Simulation summary

Calculations on an ordered monolayer of the sulfonic acid C6H6O3S (R-SO3H → RSO3* + H*, R = phenyl, H* on a surface anion) on α-Al2O3 (surface orientation (1-102), no adsorbates) (4.11 molecules per nm², 2 per cell) with r²SCAN+rVV10 on rev-vdW-DF2 geometries (remark: not checked against measurements) yield a reaction energy per molecule (from the uncoated surface and the gas, negative if favourable) of -3.98 eV.
With BEEF-vdW on rev-vdW-DF2 geometries, we obtain for an ordered monolayer of the phosphonic acid C12H24F3O3P (R-PO(OH)2 → RPO3H* + H*, R = 12,12,12-trifluorododecyl, H* on a surface anion) on clean monoclinic ZrO2(-111) (2.25 molecules per nm², 1 per cell) (remark: not checked against measurements; protons moved, so the layer isn't quite the equation's product) a reaction energy per molecule (from the uncoated surface and the gas, negative if favourable) of -3.55 eV.
With BEEF-vdW on rev-vdW-DF2 geometries, we obtain for an ordered monolayer of C6H6O (R-OH → RO* + ½ H2, R = phenyl) on (110) face of bare tantalum (3.72 molecules per nm², 2 per cell) (remark: not checked against measurements; a ring has leant over, and binds through its carbons) a reaction energy per molecule (from the uncoated surface and the gas, negative if favourable) of -2.16 eV.
With optB88-vdW on rev-vdW-DF2 geometries, we obtain for an ordered monolayer of the silanetriol C12H28O3Si (O-H* + R-Si(OH)3 → O-Si(OH)2R* + H2O, R = dodecyl) on hydroxylated rutile SnO2(110), with 4.7 terminal OH and 4.7 bridging OH per nm² (3.11 molecules per nm², 2 per cell) (remark: not checked against measurements; sensitive to the slab's thickness; the silanes aren't cross-linked) a reaction energy per molecule (from the uncoated surface and the gas, negative if favourable) of -1.89 eV.
With rev-vdW-DF2, we obtain for an ordered monolayer of the carboxylic acid C13H23F3O2 (R-COOH → RCOO* + ½ H2, R = 12,12,12-trifluorododecyl) on (100) face of bare copper (3.16 molecules per nm², 1 per cell) (remark: not checked against measurements) a reaction energy per molecule (from the uncoated surface and the gas, negative if favourable) of -1.87 eV, a reaction energy per area (from the uncoated surface and the gas, negative if favourable) of -5.9 eV/nm² and a work function of the uncoated surface of 4.81 eV.
Calculations on an ordered monolayer of the phosphonic acid C11H23O3P (R-PO(OH)2 → RPO3H* + ½ H2, R = undec-10-enyl) on (111) face of bare iridium (4.49 molecules per nm², 2 per cell) with rev-vdW-DF2 (remark: not checked against measurements; a thicker slab probably binds a little more strongly) yield a reaction energy per molecule (from the uncoated surface and the gas, negative if favourable) of -2.06 eV and a reaction energy per area (from the uncoated surface and the gas, negative if favourable) of -9.3 eV/nm².
With r²SCAN+rVV10 on rev-vdW-DF2 geometries, we obtain for an ordered monolayer of the thiol C11H24S (R-SH → RS* + ½ H2, R = undecyl) on bare Ni(111) (5.5 molecules per nm², 2 per cell) (remark: not checked against measurements) a reaction energy per molecule (from the uncoated surface and the gas, negative if favourable) of -2.66 eV and a work function of the uncoated surface of 5.02 eV.